Simulation summary

## gas-phase ion-pair formation e⁻ + SiH3Ph → SiH2Ph⁺ + H⁻ + e⁻
r²SCAN-D4//ωB97X-D3(BJ) results
remark: not checked against measurements
thermochemical threshold energy at 0 K: 9.84 eV

## dissociative electron ionisation of an isolated CF₂Cl₂ molecule giving neutral CF₂Cl, Cl⁺ and 2 outgoing electrons
PBE0-D3(BJ)//ωB97X-D3(BJ) results
thermochemical threshold energy at 0 K: 16.34 eV

## the gas-phase dissociative electron attachment e⁻ + LuBr → Lu + Br⁻
B2GP-PLYP-D3(BJ)//ωB97X-D3(BJ) results
remark: not checked against measurements; includes a large, rough spin-orbit shift; an atom's spin-orbit lowering may be too small
thermochemical threshold energy at 0 K: 1.83 eV

## gas-phase dissociative electron attachment e⁻ + ZnH(tBu) → ZnH + tBu⁻
r²SCAN-D4//ωB97X-D3(BJ) results
remark: not checked against measurements
thermochemical threshold energy at 0 K: 2.49 eV

## the gas-phase dissociative ionization e⁻ + BrNO → NO + Br⁺ + 2 e⁻
CCSD(T)//ωB97X-D3(BJ) results
remark: not checked against measurements
thermochemical threshold energy at 0 K: 12.77 eV

## electron-impact ion-pair formation from gas-phase CrI₂ giving CrI⁺ and I⁻
PBE0-D3(BJ)//ωB97X-D3(BJ) results
remark: not checked against measurements
thermochemical threshold energy at 0 K: 7.40 eV

## the gas-phase dissociative ionization e⁻ + C2F2 → C2F⁺ + F + 2 e⁻, parent molecule: difluoroacetylene
CCSD(T)//ωB97X-D3(BJ) results
thermochemical threshold energy at 0 K: 16.56 eV

## dissociative electron ionisation of an isolated GeOI₂ molecule giving neutral GeI₂, O⁺ and 2 outgoing electrons
PBE0-D3(BJ)//ωB97X-D3(BJ) results
remark: not checked against measurements
thermochemical threshold energy at 0 K: 17.24 eV

## the gas-phase dissociative electron attachment e⁻ + GaF2Cl → GaFCl⁻ + F
PBE0-D3(BJ)//ωB97X-D3(BJ) results
remark: not checked against measurements
thermochemical threshold energy at 0 K: 2.08 eV

## gas-phase dissociative electron attachment e⁻ + MgCl(OtBu) → Mg(OtBu) + Cl⁻
ωB97M-V//ωB97X-D3(BJ) results
remark: not checked against measurements
thermochemical threshold energy at 0 K: 1.29 eV

## dissociative electron ionisation of an isolated SOF molecule giving neutral SO, F⁺ and 2 outgoing electrons
B2GP-PLYP-D3(BJ)//ωB97X-D3(BJ) results
remark: not checked against measurements
thermochemical threshold energy at 0 K: 20.90 eV

## dissociative electron ionisation of an isolated MoCl₂I molecule into MoClI⁺, atomic chlorine and 2 outgoing electrons
CCSD(T)//ωB97X-D3(BJ) results
remark: not checked against measurements
thermochemical threshold energy at 0 K: 12.21 eV

## the gas-phase ion-pair formation e⁻ + FeH(CO)2 → Fe(CO)2⁺ + H⁻ + e⁻
ωB97M-V//ωB97X-D3(BJ) results
remark: not checked against measurements; a ground state's spin is unsure
thermochemical threshold energy at 0 K: 8.00 eV

## dissociative attachment process e + TiO(OH) → O⁻ + Ti(OH) in the gas phase
PBE0-D3(BJ)//ωB97X-D3(BJ) results
remark: not checked against measurements; a ground state's spin is unsure
thermochemical threshold energy at 0 K: 5.30 eV

## gas-phase dissociative electron attachment e⁻ + Ni(EtCp)2 → Ni(EtCp) + EtCp⁻
PBE0-D3(BJ)//ωB97X-D3(BJ) results
remark: not checked against measurements
thermochemical threshold energy at 0 K: 1.91 eV

## the gas-phase dissociative electron attachment e⁻ + CH3CHF2 → CHF2 + CH3⁻, parent molecule: 1,1-difluoroethane
PBE0-D3(BJ)//ωB97X-D3(BJ) results
remark: not checked against measurements
thermochemical threshold energy at 0 K: 4.05 eV

## the gas-phase dissociative electron attachment e⁻ + SiMe3F → SiMe3 + F⁻
B2GP-PLYP-D3(BJ)//ωB97X-D3(BJ) results
remark: not checked against measurements
thermochemical threshold energy at 0 K: 3.46 eV

## gas-phase dissociative electron attachment e⁻ + AgMe → Ag + CH3⁻
ωB97M-V//ωB97X-D3(BJ) results
remark: not checked against measurements
thermochemical threshold energy at 0 K: 1.81 eV

## gas-phase dissociative electron attachment e⁻ + GeH2(SMe2) → GeH2⁻ + Me2S
PBE0-D3(BJ)//ωB97X-D3(BJ) results
remark: not checked against measurements
thermochemical threshold energy at 0 K: -0.06 eV

## the gas-phase dissociative ionization e⁻ + (SiMe2OMe)2O → (CH3)2SiOSi(CH3)2OCH3 + OCH3⁺ (rearranged) + 2 e⁻, parent molecule: 1,3-dimethoxytetramethyldisiloxane
PBE0-D3(BJ)//ωB97X-D3(BJ) results
remark: not checked against measurements
thermochemical threshold energy at 0 K: 12.28 eV

## dissociative electron ionisation of an isolated WF₂Cl₂ molecule into WFCl₂⁺, atomic fluorine and 2 outgoing electrons
B2GP-PLYP-D3(BJ)//ωB97X-D3(BJ) results
remark: not checked against measurements; a ground state's spin is unsure
thermochemical threshold energy at 0 K: 13.24 eV

## dissociative electron ionisation of an isolated SFCl molecule into SCl⁺, atomic fluorine and 2 outgoing electrons
PBE0-D3(BJ)//ωB97X-D3(BJ) results
remark: not checked against measurements
thermochemical threshold energy at 0 K: 12.96 eV

## dissociative electron ionisation of an isolated TaHF₄ molecule giving neutral TaHF₃, F⁺ and 2 outgoing electrons
r²SCAN-D4//ωB97X-D3(BJ) results
remark: not checked against measurements
thermochemical threshold energy at 0 K: 23.69 eV

## gas-phase dissociative ionization e⁻ + Ag(dmae) → Ag + dmae⁺ (rearranged) + 2 e⁻, dmae: 2-dimethylaminoethoxo
B2GP-PLYP-D3(BJ)//ωB97X-D3(BJ) results
remark: not checked against measurements
thermochemical threshold energy at 0 K: 7.01 eV

## gas-phase dissociative electron attachment e⁻ + HfCl2(OMe) → HfCl2⁻ + OCH3
ωB97M-V//ωB97X-D3(BJ) results
remark: not checked against measurements
thermochemical threshold energy at 0 K: 3.83 eV

## dissociative electron ionisation of an isolated PtCl₂(CO) molecule giving neutral PtCl(CO), Cl⁺ and 2 outgoing electrons
r²SCAN-D4//ωB97X-D3(BJ) results
remark: not checked against measurements
thermochemical threshold energy at 0 K: 15.83 eV

## gas-phase ion-pair formation e⁻ + ZrCl2(OMe) → ZrCl(OMe)⁺ + Cl⁻ + e⁻
PBE0-D3(BJ)//ωB97X-D3(BJ) results
remark: not checked against measurements
thermochemical threshold energy at 0 K: 8.24 eV

## dissociative electron attachment to gas-phase SF₂Br yielding SF₂⁻ + Br
B2GP-PLYP-D3(BJ)//ωB97X-D3(BJ) results
remark: not checked against measurements
thermochemical threshold energy at 0 K: -1.05 eV

## gas-phase dissociative electron attachment e⁻ + WF5(SMe) → WF5 + SMe⁻
B2GP-PLYP-D3(BJ)//ωB97X-D3(BJ) results
remark: not checked against measurements
thermochemical threshold energy at 0 K: 0.76 eV

## gas-phase dissociative ionization e⁻ + ZnH(SiMe3) → ZnH⁺ + SiMe3 + 2 e⁻
B2GP-PLYP-D3(BJ)//ωB97X-D3(BJ) results
remark: not checked against measurements
thermochemical threshold energy at 0 K: 10.72 eV

## gas-phase dissociative electron attachment e⁻ + Nb(NtBu)Br2 → NbBr2⁻ + NtBu
r²SCAN-D4//ωB97X-D3(BJ) results
remark: not checked against measurements; a ground state's spin is unsure
thermochemical threshold energy at 0 K: 3.66 eV

## gas-phase dissociative ionization e⁻ + ZnEtI → ZnEt⁺ + I + 2 e⁻
r²SCAN-D4//ωB97X-D3(BJ) results
remark: not checked against measurements
thermochemical threshold energy at 0 K: 10.50 eV